the aqueous conversion of [In(C3H11N2)(OH)(H2O)4]³⁺ (octahedral, singlet, ligand bound by 1 amine N, protonated at amine N) to [In(C3H10N2)(H2O)4]³⁺ (octahedral, singlet, ligand bound by 2 amine N) (balanced by liquid water; ligand, in any protonation state: 1,3-diaminopropane) was studied in r2SCAN-D4/SMD//B3LYP-D4 with no outer waters (remark: not checked against measurements), where its standard Gibbs energy change at 25 °C equals -5.8 kJ/mol.

Within r2SCAN-D4/SMD//B3LYP-D4 with no outer waters, the aqueous conversion of [Bi(HO2)2(H2O2)(OH)] (distorted seesaw, singlet, ligand bound by 2 O and 1 OH, protonated at O ×3 and coordinated O) to [Bi(HO2)2(H2O2)(OH)(H2O)] (square pyramidal, singlet, ligand bound by 2 O and 1 OH, protonated at O ×3 and coordinated O) (balanced by liquid water; ligand, in any protonation state: peroxide) (remark: not checked against measurements) is found to have a standard Gibbs energy change at 25 °C of 10.4 kJ/mol.